Within DD-r2SCAN, the C interstitial next to substitutional S in c-Si (total magnetic moment 1 μB for q = +1 and 0 μB for q = 0) (remark: the same atoms are lower as another defect; such barriers missed their lab check, and real ones can be far lower) is found to have a ΔE$_b$ for electron capture, q = +1 (classical, from potential energy curves along the configuration coordinate) of 1.87 eV, a Marcus electron-capture barrier, q = +1 of 1.76 eV and a nonradiative hole capture barrier in the Marcus approximation, charge state 0 before capture of 0.01 eV.